First-principles data

With r2SCAN, we obtain for a near-interface Si vacancy at nitrided SiO$_{2}$ on the polar faces of 4H-SiC (6.4 Å into the 4H-SiC from interface 2, the C face, (000-1), of 4H-SiC against nitrided SiO2, at a site bonded to 4 C) (remark: one site in one model; shallow levels aren't counted; the defect moves or rebonds away from this site) a stable charge state q at E$_{F}$ = E$_{V}$ (4H-SiC) of 2 e and a lowest-formation-energy charge state at the 4H-SiC conduction band minimum of -3 e.